DFT results

When TiPt3Se8 in P-3m1 is calculated with r²SCAN+D3(BJ), the electronic DOS in a window of about ±0.4 eV centered on the Fermi energy is 0.226 states/eV per atom. We ran HSE06 on a Re dopant on a Mo site (12-fold site) in Mo3Al8 in C2/m, no. 12 (1/9 substitution) and found that its electronic DOS in a window of about ±0.4 eV centered on the Fermi energy is 0.155 states/eV per atom. We ran r²SCAN+SOC on a neutral S vacancy (site 7 of 7) in TaW3S7Te in P3m1, no. 156 (36-atom host supercell) and found that its electronic DOS in a window of about ±0.4 eV centered on the Fermi energy is 0.138 states/eV per atom. When Y2OI2 in C2/m, no. 12 is calculated with r²SCAN+D3(BJ), the electronic DOS in a window of about ±0.4 eV centered on the Fermi energy is 0.473 states/eV per atom. We ran PBEsol on a neutral Rh vacancy (6-fold site) in La3Rh7Au2 in C2/m, no. 12 (36-atom host supercell) and found that its electronic DOS in a window of about ±0.4 eV centered on the Fermi energy is 0.804 states/eV per atom. We ran r²SCAN-L on a Ni dopant on a Pd site in Zr2PdAu3 in P4mm, no. 99 (1/4 substitution) and found that its electronic DOS in a window of about ±0.4 eV centered on the Fermi energy is 0.438 states/eV per atom. When Ni3Al2AgCu9 in Cm is calculated with r²SCAN, the electronic DOS in a window of about ±0.4 eV centered on the Fermi energy is 0.473 states/eV per atom and the formation energy referenced to the R3m phases of NiAgCu3 and NiAlCu3 is -8.832 meV per atom. When a neutral Pd vacancy (next to 3 Al, 1 In and 9 Pd) in Pd8InAl2 in P-1 (33-atom cell) is calculated with HISS, the electronic DOS in a window of about ±0.4 eV centered on the Fermi energy is 0.258 states/eV per atom. We ran HISS on neutral Pd on the Ge site (next to 4 Ni, 4 Pd and 1 Rh) in RhPdNi2Ge2 in P4mm, no. 99 (24-atom host supercell) and found that its electronic DOS in a window of about ±0.4 eV centered on the Fermi energy is 0.428 states/eV per atom. When SrMgZnAuGa2 in C2/m, no. 12 is calculated with LDA, the electronic DOS in a window of about ±0.4 eV centered on the Fermi energy is 0.363 states/eV per atom. We ran r²SCAN on neutral Te on the Sc site (site 1 of 2) in Sc4C2SbTe in P-6m2, no. 187 (32-atom host supercell) and found that its electronic DOS in a window of about ±0.4 eV centered on the Fermi energy is 0.344 states/eV per atom. We ran HSE06 on LuPdSn in P31m, no. 157 and found that its electronic DOS in a window of about ±0.4 eV centered on the Fermi energy is 0.318 states/eV per atom. When Pd substituting for Pt in Ca3Pt2In3 in P31m (1 in 6) is calculated with BLYP, the electronic DOS in a window of about ±0.4 eV centered on the Fermi energy is 0.553 states/eV per atom. We ran PBEsol on neutral interstitial B in Ta7Cr in R-3m, no. 166 (32-atom host supercell) and found that its electronic DOS in a window of about ±0.4 eV centered on the Fermi energy is 1.109 states/eV per atom. When Ce substituting for V in VRh3 in Pm-3m (1 in 8) is calculated with PBEsol, the electronic DOS in a window of about ±0.4 eV centered on the Fermi energy is 0.756 states/eV per atom. When Nb2Te3Se3 in Pm, no. 6 is calculated with r²SCAN+rVV10, the electronic DOS in a window of about ±0.4 eV centered on the Fermi energy is 0.419 states/eV per atom. When Nb2Sn2S7Se in P3m1, no. 156 is calculated with vdW-DF2, the electronic DOS in a window of about ±0.4 eV centered on the Fermi energy is 0.355 states/eV per atom. We ran MS1 on a neutral Al vacancy in Ba2Mg3Al in R-3m, no. 166 (24-atom host supercell) and found that its electronic DOS in a window of about ±0.4 eV centered on the Fermi energy is 0.797 states/eV per atom. We ran HSE03 on MgLa2Pt3Sn4 in C222, no. 21 and found that its electronic DOS in a window of about ±0.4 eV centered on the Fermi energy is 0.331 states/eV per atom. When S substituting for C (site 2 of 2) in Zr5C3Sn2 in C2/m (1 in 9) is calculated with r²SCAN, the electronic DOS in a window of about ±0.4 eV centered on the Fermi energy is 0.363 states/eV per atom. When Hf substituting for Zr in ZrIr3B4 in P63/m (16.7% Hf) is calculated with BEEF-vdW, the electronic DOS in a window of about ±0.4 eV centered on the Fermi energy is 0.277 states/eV per atom. We ran r²SCAN on a Zr dopant on an Y site in Y2Pt9Sb in P4/mmm, no. 123 (1/4 substitution) and found that its electronic DOS in a window of about ±0.4 eV centered on the Fermi energy is 0.419 states/eV per atom. When Ta2AgAl3 in P6_3/mmc, no. 194 is calculated with r²SCAN+SOC, the electronic DOS in a window of about ±0.4 eV centered on the Fermi energy is 0.239 states/eV per atom. When LuNiPb in P-62m, no. 189 is calculated with PBEsol, the electronic DOS in a window of about ±0.4 eV centered on the Fermi energy is 0.417 states/eV per atom.